Simulation summary

* rhombohedral Bi (11-20), 6.9 Å thick film: PBEsol (remark: doubtful: it includes the strain energy of another functional's geometry) surface energy σ 0.46 J m⁻²; vs expt.: Bi (phase not stated): mean surface energy = 0.521 J/m² (512 K, in vacuum or argon)
* fluorite-type PtSn2 (111), 3.7 Å thick film: MACE-MPA-0 (machine-learned potential) surface energy σ 0.52 J m⁻²
* In2NAs (11-20) (space group R3m), 7.7 Å thick film: PBEsol surface energy σ 0.38 J m⁻²
* BaAg2Ga (space group R-3m), (11-20) surface, 6.9 Å film: MACE-MPA-0 (machine-learned potential) surface energy σ 0.57 J m⁻²
* SnC (space group Fm-3m), (001) surface, 9.5 Å film: PBEsol surface energy σ 0.82 J m⁻²
* YSc2InN4 (100) (space group I-4m2), 6.9 Å thick film: PET-OMAD-S (machine-learned potential) surface energy σ 1.06 J m⁻²
* wurtzite GaN (space group P63mc), (10-10) surface, 11.0 Å film: PBEsol surface energy σ 1.77 J m⁻²
* Fe2CoAg (110) (space group Pmmm), 8.6 Å thick film: PBE surface energy σ 1.56 J m⁻²
* wurtzite LiCl (10-10), 10.2 Å thick film: PBE+D3(BJ) surface energy σ 0.38 J m⁻²
* TiGeSi (110) (space group F222), 4.2 Å thick film: PET-OMAD-S (machine-learned potential) surface energy σ 1.97 J m⁻²
* MgBeO2 (space group P3m1), (11-20) surface, 13.5 Å film: r2SCAN (remark: doubtful: it includes the strain energy of another functional's geometry) surface energy σ 0.65 J m⁻²
* KHgAs (11-20) (space group P6_3/mmc), 9.0 Å thick film: r2SCAN+D4+SOC (remark: doubtful: it includes the strain energy of another functional's geometry) surface energy σ 0.43 J m⁻²
* NdB6 (110) (space group Pm-3m), 8.7 Å thick film: SevenNet-l3i5 (machine-learned potential) surface energy σ 2.24 J m⁻²
* BiSb (010) (space group P2_1/m), 9.0 Å thick film: PBE surface energy σ 0.30 J m⁻²
* La2CdSnO6 (001) (space group P2_1/c), 9.0 Å thick film: PBEsol surface energy σ 0.90 J m⁻²
* PtSn4 (110) (space group Ccce), 8.4 Å thick film: PBEsol surface energy σ 0.71 J m⁻²